Computed values

Formula & Space group & Theory & Result \\
\hline
hexagonal YbIn$_2$ & No. 194 & r2SCAN meta-GGA & Im ε$_{inter}$ at ħω = 0.5 eV 34; Im ε$_{inter}$ at ħω = 0.75 eV 25; Im ε$_{inter}$ at ħω = 1 eV 21; Im ε$_{inter}$ at ħω = 1.25 eV 27; Im ε$_{inter}$ at ħω = 1.5 eV 18; Im ε$_{inter}$ at ħω = 2 eV 50 \\
Y2Pt5Ga & I4mm & r2SCAN meta-GGA & Im ε$_{inter}$ at ħω = 0.5 eV 58; Im ε$_{inter}$ at ħω = 0.75 eV 40; Im ε$_{inter}$ at ħω = 1 eV 37; Im ε$_{inter}$ at ħω = 1.25 eV 41; Im ε$_{inter}$ at ħω = 1.5 eV 30; Im ε$_{inter}$ at ħω = 2 eV 29 \\
monoclinic Y$_6$CS$_5$ & No. 12 & r2SCAN meta-GGA & Im ε$_{inter}$ at ħω = 0.5 eV 22; Im ε$_{inter}$ at ħω = 0.75 eV 25; Im ε$_{inter}$ at ħω = 1 eV 13; Im ε$_{inter}$ at ħω = 1.25 eV 6.0; Im ε$_{inter}$ at ħω = 1.5 eV 3.2; Im ε$_{inter}$ at ħω = 2 eV 1.6 \\
Mg2Ni2In3 & C2/m & r2SCAN meta-GGA & Im ε$_{inter}$ at ħω = 3 eV 16; Im ε$_{inter}$ at ħω = 5 eV 5.3 \\
MnRh3 & Pm-3m & r2SCAN meta-GGA & Im ε$_{inter}$ at ħω = 0.5 eV 160; Im ε$_{inter}$ at ħω = 0.75 eV 97; Im ε$_{inter}$ at ħω = 1 eV 76; Im ε$_{inter}$ at ħω = 1.25 eV 58; Im ε$_{inter}$ at ħω = 1.5 eV 44; Im ε$_{inter}$ at ħω = 2 eV 28 \\
tetragonal Sr$_2$LaPt$_4$Sn$_3$ & No. 115 & r2SCAN meta-GGA & Im ε$_{inter}$ at ħω = 3 eV 7.4; Im ε$_{inter}$ at ħω = 5 eV 7.2 \\
monoclinic Hf$_4$Cu$_2$S & No. 12 & r2SCAN meta-GGA & Im ε$_{inter}$ at ħω = 3 eV 11; Im ε$_{inter}$ at ħω = 5 eV 8.6 \\
tetragonal HfRh$_5$Al$_4$ & No. 123 & r2SCAN meta-GGA & Im ε$_{inter}$ at ħω = 3 eV 12; Im ε$_{inter}$ at ħω = 5 eV 7.2 \\
tetragonal Sr$_2$MgRh$_4$Bi$_3$ & No. 115 & r2SCAN meta-GGA & Im ε$_{inter}$ at ħω = 3 eV 6.5; Im ε$_{inter}$ at ħω = 5 eV 6.0 \\
monoclinic Ba$_2$AuSn$_2$ & No. 12 & r2SCAN meta-GGA & Im ε$_{inter}$ at ħω = 3 eV 9.3; Im ε$_{inter}$ at ħω = 5 eV 6.3 \\
hexagonal SrPd$_5$ & No. 191 & r2SCAN meta-GGA & Im ε$_{inter}$ at ħω = 3 eV 9.2; Im ε$_{inter}$ at ħω = 5 eV 4.4 \\
Mg2ZrNbN4 & P2/m & r2SCAN meta-GGA & Im ε$_{inter}$ at ħω = 3 eV 9.3; Im ε$_{inter}$ at ħω = 5 eV 3.4 \\
tetragonal Ba$_2$AuBi$_5$ & No. 107 & r²SCAN+rVV10 & Im ε$_{inter}$ at ħω = 0.5 eV 90; Im ε$_{inter}$ at ħω = 0.75 eV 61; Im ε$_{inter}$ at ħω = 1 eV 43; Im ε$_{inter}$ at ħω = 1.25 eV 27; Im ε$_{inter}$ at ħω = 1.5 eV 20; Im ε$_{inter}$ at ħω = 2 eV 13 \\
Co$_{3}$HoB$_{2}$ & #191 & r2SCAN meta-GGA & Im ε$_{inter}$ at ħω = 3 eV 12; Im ε$_{inter}$ at ħω = 5 eV 8.4 \\
rhombohedral Pd$_3$S$_2$ & No. 155 & r2SCAN meta-GGA & Im ε$_{inter}$ at ħω = 3 eV 7.0; Im ε$_{inter}$ at ħω = 5 eV 4.0 \\
tetragonal SrCu$_4$Sb$_2$ & No. 136 & r2SCAN meta-GGA & Im ε$_{inter}$ at ħω = 3 eV 12; Im ε$_{inter}$ at ħω = 5 eV 7.1 \\